Within transition-state theory on rev-vdW-DF2//r2SCAN+rVV10 (no better than guessing on published processes), the initial uptake of tetraisopropoxohafnium after the inhibitor acetylacetone (enol) (100 Pa; a full layer wherever it stays) on clean W(110) vs. a-Si3N4 bearing 4.3 NH2/nm² and 4.3 NH/nm² (precursor partial pressure 10 Pa) (remark: this method missed its lab check on sticking probabilities; first steps on ideal surfaces, not a film's selectivity; one patch of a glass that a learned potential made; the slab has a lower form; this approach missed its lab check on selectivity; uptake on W(110) may be too high) is found to have a log10(R_W(110)/R_Si3N4) for uptake at 150 °C of -26.8, a log10(R_W(110)/R_Si3N4) for uptake at 250 °C of -22.2 and a log10(R_W(110)/R_Si3N4) for uptake at 350 °C of -18.7.